compound  case  method  remark  reaction energy (from the separated reactants to the adsorbed products, with the surface annealed) [eV]
Cu2O(100) with 5.6 bridging OH per nm² (a model of copper's native oxide)  reaction O-H* + MoO2(acac)2 → O-MoO(OH)(acac)2* (MoO2(acac)2 = bis(acetylacetonato)dioxomolybdenum), 1.43 nm² cell  optB88-vdW//r2SCAN+rVV10  not checked against measurements  -1.53